compound, case, functional, remark, quadrupole coupling C_Q of ¹⁷O [MHz]
"InGaZnO4 (amorphous, quench rate = 270 K/ps)", "O atom (bonded to 3 In and 1 Zn; 3.60 Å from the defect) at an O vacancy holding one H (charge +1; as H on metal; the missing O was bonded to 2 In and 2 Zn; nearest metals Zn at 1.7 Å, Zn at 2.0 Å, In at 2.1 Å, In at 3.0 Å and In at 3.5 Å)", LAK on r²SCAN geometries, such values missed their lab check; a learned potential made the glass, 3.10